Simulation summary

We ran LAK on PbSn3Se2S2 [Cmmm] and found that its formation energy is -0.43 eV per atom.
When barium strontium aluminum oxide (BaSr$_{2}$Al$_{4}$O$_{9}$) [No. 166] is calculated with r2SCAN (remark: doubtful), the hole mass (harmonic mean over directions) is 1.095 m_e.
When copper cadmium aluminum telluride (CuCdAlTe$_{3}$) [No. 8] is calculated with r2SCAN (remark: doubtful), the mean electronic relative permittivity is 8.445 and the long-wavelength refractive index (mean over directions) is 2.906.
We ran PBEsol on lanthanum yttrium tantalum oxide (LaYTa$_{2}$O$_{8}$) [No. 3] (+1.2% biaxial strain in the (001) plane) and found that its energy relative to the unstrained cell is 2.698 meV/atom and its mean in-plane stress, positive in tension is 2.745 GPa.
We ran r2SCAN on Ga$_{3}$AlBP$_{5}$ [No. 160] (-2.25% uniaxial strain along [11-20]) and found that its lowest optical phonon at the zone centre (negative if imaginary) is 64.05 cm⁻¹.
When barium strontium aluminum oxide (BaSr$_{2}$AlO) [No. 123] is calculated with HSE06, the density of states within about 0.2 eV of the Fermi level is 0.737 states/eV per atom, the elastic constant C11 is 48.24 GPa, the elastic constant C12 is 49.53 GPa, the elastic constant C13 is 19.37 GPa, the elastic constant C33 is 68.55 GPa and the elastic constant C44 is 29.30 GPa.
When the Pd-In-Ni-Sn compound PdInNiSn$_{2}$ [No. 156] (on the lattice of PdAuNiSn2) is calculated with r2SCAN, the density of states within about 0.2 eV of the Fermi level is 0.443 states/eV per atom.
We ran DD-RSH-CAM on cesium tantalum sulfide (Cs$_{3}$TaS$_{4}$) [No. 217] and found that its calculated smallest direct gap is 4.952 eV.
We ran r2SCAN on BeMg$_{3}$STe$_{3}$ [No. 160] and found that its hole mass (harmonic mean over directions) is 0.572 m_e.
When CdMg$_{3}$ZnS$_{2}$Te$_{3}$ [No. 8] (-1.6% biaxial strain in the (001) plane) is calculated with LAK, the calculated smallest direct gap is 2.080 eV.
We ran r2SCAN-L on the Li-Zr-Ir-Ni compound LiZrIrNi [No. 216] and found that its volume is 14.9 Å³ per atom.
We ran PBEsol on strontium silver sulfide (SrAg$_{2}$S$_{2}$) [No. 141] and found that its bulk modulus is 44 GPa.
We ran r2SCAN on strontium lead hafnium oxide (SrPbHf$_{2}$O$_{6}$) [No. 44] and found that its calculated smallest direct gap is 4.185 eV.
We ran HSE06+D3(BJ) on TeSbBr [P3m1] and found that its formation energy is -0.45 eV per atom.
When Ga$_{5}$BP$_{6}$ [No. 25] is calculated with PET-OMAD-S+D3(BJ) (machine-learned potential), the lowest optical phonon at the zone centre (negative if imaginary) is 68.82 cm⁻¹, the mean lattice thermal conductivity at 300 K is 33.93 W/(m K) and the mean lattice thermal conductivity at 300 K with a single isotope of each element is 35.19 W/(m K).
When InGa$_{4}$N$_{3}$Sb$_{2}$ [No. 160] is calculated with r2SCAN, the volume is 17.6 Å³ per atom.